First-principles data

compound; space group; case; theory; surface energy [J/m²]
YFe3(01-12) slab; #166; -; r2SCAN; 1.7
KNi2P4; I4/mmm; (110) surface, no spin; r2SCAN; 0.6